Calculated properties

Q: What does PBEsol ΔSCF on r2SCAN+rVV10 geometries give for a surface Al atom (bonded to 3 N, and to F of the adsorbate; 0.1 Å below the adsorbate-free surface's top heavy atom) beside reacted hexafluoroacetylacetone (enol) (split into C5H2F5O2 (on Al and N) and F (on Al)) on bare (10-10) face of AlN (coverage = 1.08/nm2) (remark: its lab check passed, but had no case like this; other products may be lower)?
A: The Al 2p3/2 binding energy shift relative to the substrate peak is 0.86 eV.

Task: estimate the DFT (r2SCAN) result for a regular Si-Si bond with added S near the interface of Si4O5N2 on Si(001) (1.0 Å into the Si from interface 1) (remark: one site in one model; not checked against measurements).
Answer: sulfur binding energy (positive when bound, relative to the free atom) for a charge-conserving reaction at q = 0 3.74 eV, binding energy relative to an isolated S atom with the Fermi level at the Si valence band maximum (positive = bound) 3.74 eV, energy required to remove S as a free atom with E_F at the center of the Si bandgap 3.74 eV and binding energy relative to an isolated S atom with the Fermi level at the Si conduction band minimum (positive = bound) 3.74 eV

Task: estimate the DFT (r2SCAN) result for near-interfacial nitrogen vacancy in the Al2O3/Al0.25Ga0.75N(0001) system (3.5 Å into the Al0.25Ga0.75N from interface 2 (N-face (000-1) Al0.25Ga0.75N against Al2O3), site bonded to 4 Ga) (remark: one site in one model; the same calculation in HSE06 missed its lab check).
Answer: effective correlation energy U_eff at charge state +1 2.34 eV and effective correlation energy U_eff at charge state 0 0.06 eV

Task: estimate the HSE06 on r2SCAN geometries result for a Zn atom (bonded to 3 O and 1 H; to 4 O without the defect; 1.66 Å from the defect) at an O vacancy holding one H (charge -1; as H on metal; the missing O was bonded to 1 In, 1 Ga and 2 Zn; nearest metals Ga at 1.8 Å, Zn at 1.8 Å, In at 2.4 Å, Zn at 2.4 Å and Ga at 2.6 Å) in a-In–Ga–Zn–O with cation ratio In:Ga:Zn = 3:2:1 (remark: such values missed their lab check; a learned potential made the glass; it may ionize in a larger cell; metals trap two of the electrons, and in HSE06 such forms are almost never as stable as charge +1; the sign means little, as η is near 1).
Answer: ⁶⁷Zn NQCC (C_Q) 16.8 MHz